Formula; System; Functional; Remark; Result
gas-phase dissociation ScCp2Br⁺ → ScCp2 + Br⁺; -; ωB97M-V//ωB97X-D3(BJ); not checked against measurements; ΔE_diss(0 K) 7.89 eV
Pb-substituted perovskite BaTiO3 (2 Pb on Ba sites per 8 formula units); one quasi-random cell, stress-free, space group Cm, pseudocubic axes a ≤ b ≤ c, single domain at 0 K and fixed strain; DFT (PBEsol); "the same calculation in r2SCAN+rVV10 missed its lab check; seems to include a switch that may be irreversible; the cell is polar, so this may be a frozen ferroelectric's response"; "effective dielectric constant along the b axis over a ±1 MV/cm field range 264; b-axis induced polarization at E = 1 MV/cm (stiffer bias polarity) 8.83 μC/cm2; energy stored per unit volume in a 1 MV/cm field along the stiffer of the ±b directions 3.95 J/cm³; b-axis polarisation at 1 MV/cm relative to zero field (softer sense) 37.77 μC/cm2; stored energy density U under an electric field of 1 MV/cm in the more polarizable sense along b 7.31 J/cm³"
Ga vacancy near the interface of an Al2O3 layer on an In0.5Ga0.5As(110) substrate; 5.0 Å into the In0.5Ga0.5As from interface 1, the upper (110) face of In0.5Ga0.5As against Al2O3, at a site bonded to 4 As; r2SCAN meta-GGA; "one site in one model; one charge is only metastable; not converged with the cell's size; the same calculation in HSE06 missed its lab check"; thermodynamic charge-state transition energy (-1/-2) from the valence band top of In0.5Ga0.5As -0.03 eV
Sr-substituted polar orthorhombic Hf0.5Zr0.5O2 with Sr on 6.25% of cation sites and 3.12% of the O sites vacant to compensate it; (111) film at 0% biaxial strain, one quasi-random Hf15Zr15Sr2O62 cell, uniform polarization reversal with oxygen crossing the cation planes, through Pbcm; HSE06 on r2SCAN+rVV10 geometries; not checked against measurements; activation barrier for ferroelectric switching 153.6 meV per formula unit
surface reaction N2H4(ads) + Cl(ads) → NH2NH(ads) + HCl(ads) on Mo(321) bearing 7.2 preadsorbed Cl per nm²; 1.11 nm² cell; r2SCAN+rVV10//rev-vdW-DF2; "the same calculation in rev-vdW-DF2 missed its lab check on clean surfaces' barriers; the barrier may be too high, as the path starts above the reactants' lowest state"; "energy barrier measured from the isolated adsorbed reactants 1.81 eV; activation energy of the reverse reaction from the separately adsorbed products 0.16 eV"
otherwise H-terminated 4H-SiC(11-20); "reaction CH3Cl(g) → CH3* + Cl* (dissociative adsorption; CH3 goes to the C atom and Cl to the Si atom) at two bonded surface atoms (bare Si and bare C), 1.07 nm² cell"; r2SCAN+rVV10; this method missed its lab check on barriers; "barrier height ΔE‡ referenced to the adsorbed reactant state 0.72 eV; saddle-point energy relative to the reactant asymptote 0.01 eV; backward energy barrier 3.62 eV"
Y-substituted polar orthorhombic Hf0.5Zr0.5O2 with Y on 12.5% of cation sites and 3.12% of the O sites vacant to compensate it; clamped to the polar phase's (111) plane at 0% biaxial strain, in its own lowest orientation, one quasi-random Hf14Zr14Y4O62 cell; r2SCAN+rVV10; -; "unit-cell volume per cation site 34.26 Å³; in-plane film stress, averaged over the two in-plane directions (tensile > 0) 0.5 GPa"
polar orthorhombic (Pca21) Hf0.5Zr0.5O2 with Mg on 6.25% of the cation sites and Nb on 12.5% of the cation sites; stress-free, one quasi-random Hf13Zr13Nb4Mg2O64 cell, uniform polarization reversal with the polar and spacer layers swapping roles; DFT-LDA; not checked against measurements; "activation barrier for ferroelectric switching 53.8 meV per formula unit; E_reversed − E_initial (dopants fixed in place) 1.5 meV per formula unit; P_sp (half the switching charge along c) 56.5 μC/cm2"
Cl-adsorbed Pd(111) (θ = 3.8 Cl/nm², initially adsorbate-free surface); removal of one surface atom as PdCl2(g), 0.79 nm² cell; RPBE//r2SCAN+rVV10; "not checked against measurements; an upper bound; its electronic state is in doubt; r2SCAN+rVV10's magnetism here may be an artefact"; lowest-energy removal cost among the sites examined, any ligands taken off the surface 3.46 eV
non-crystalline Ga-Zn oxide of metal composition Ga:Zn = 5:1; "O atom (bonded to 3 Ga; 2.45 Å from the defect) at an O vacancy (charge +2; the missing O was bonded to 3 Ga; nearest metals Ga at 1.8 Å, Ga at 1.9 Å, Ga at 2.6 Å, Ga at 3.2 Å and Ga at 3.3 Å)"; HSE06 on r2SCAN geometries; "such values missed their lab check; a learned potential made the glass; includes a lasting rearrangement of the glass"; NQCC C_Q for ¹⁷O 6.80 MHz
a single Mo adatom on Pt(111) with a quarter monolayer of Cl; -; transition-state theory on PBEsol; "not checked against measurements; a lower route may have been missed; it has partly or wholly broken a bond of the surface; the clean slab's structure differs between functionals; the added element's arrangement is assumed; the prefactor is assumed, and may be tenfold off"; "adatom hop rate per path along the easy diffusion direction at 25 °C 41000 s⁻¹; adatom hop rate per path along the easy diffusion direction at 100 °C 2.3e+06 s⁻¹; adatom hop rate per path along the easy diffusion direction at 250 °C 2.4e+08 s⁻¹; adatom hop rate per path along the easy diffusion direction at 400 °C 3.3e+09 s⁻¹"
β-gallium(III) oxide; selenium at the oxygen position, on the O site with 4 Ga neighbours at a mean 2.01 Å, net spin 0 μB at charge +4 and 1 μB at charge +3, in a metastable form at charge +3; DD-r2SCAN; "it has rearranged away from the named sites; one charge is never the lowest (negative U); an unsure charge correction"; "ΔQ in the one-dimensional configuration coordinate diagram (+4/+3) 4.00 amu^½ Å; peak atomic displacement for the +4/+3 charge-state pair 0.36 Å"